beta-K2SO4-type barium orthosilicate, germanium incorporated on the silicon sublattice (Ge<sub>Si</sub>), site fraction 1/4 | DD-RSH-CAM | calculated largest energy gap near the Fermi level: 8.013 eV | calculated E<sub>gap</sub> (HOMO-LUMO): 8.013 eV